Formula & Space group & Case & Functional & Remark & Surface formation energy [J/m^2] \\
\hline
CaNi & #166 & (0001) face & r²SCAN & - & 0.4 \\
Zn₃BeSe₄ & #121 & (110) face & r²SCAN & - & 0.5 \\
Y₂InSe & #63 & (111) face & r²SCAN+rVV10 & - & 0.9 \\
InGa₁₆Al₁₅As₃₂ & #121 & (102) face & r²SCAN & - & 1.0 \\
La₂MgNi₂ & #127 & (201) face, treated as non-magnetic & r²SCAN & - & 0.9 \\
CoPd₃Si₈ & #221 & (100) face, treated as non-magnetic & r²SCAN & - & 1.0 \\
Ta₃Ru₄Cu & #229 & (321) face & r²SCAN & - & 2.9 \\
δ-NbNi₃ & - & (102) face, treated as non-magnetic & r²SCAN+rVV10 & - & 2.9 \\
Y16Al15VO48 & P-1 & (11-1) surface & r²SCAN & - & 1.7 \\
AcAlO₃ & #221 & (310) face & r²SCAN & - & 1.8 \\
Li₄F₃ & #166 & (011̄2) face & r²SCAN+D4 & perhaps lowered by a distortion & 0.6 \\
Ba₄HfO₆ & #167 & (123̄2) face & r²SCAN & - & 0.8 \\